Simulation summary

vacuum-separated HfO₂ (101) slab containing 5 cation planes and constructed from the tetragonal structure (space group P42/nmc), indexed on a 3.6 × 3.6 × 5.2 Å cell, with 4 × (O replaced by 2 F) on each face per 45 Å² cell by r2SCAN+rVV10 (remark: not checked against measurements) => bulk energy difference ΔE, parent phase minus monoclinic (P21/c) phase 127.8 meV per cation
vacuum-separated Hf₀.₅Zr₀.₅O₂ (112) slab containing 8 cation planes and constructed from the tetragonal structure (space group P42/nmc), indexed on a 3.6 × 3.6 × 5.2 Å cell, Hf and Zr in alternate planes, with 3 × (O added as a peroxide) on each face per 37 Å² cell by LDA on r2SCAN+rVV10 geometries (remark: not checked against measurements) => bulk energy difference ΔE, parent phase minus monoclinic (P21/c) phase 84.7 meV per cation
vacuum-separated ZrO₂ (100) slab containing 8 cation planes and constructed from the tetragonal structure (space group P42/nmc), indexed on a 3.6 × 3.6 × 5.2 Å cell, with 1 × (O added as a peroxide) on each face per 37 Å² cell by HSE06 on r2SCAN+rVV10 geometries (remark: not checked against measurements) => bulk energy difference ΔE, parent phase minus monoclinic (P21/c) phase 95.3 meV per cation